compound; symmetry; functional; energy of mixing from NaTaO3 and NaNbO3 in the R3c structure [meV/atom]
rhombohedral ordered NaTa0.5Nb0.5O3; R3, No. 146; DFT-LDA; 1.463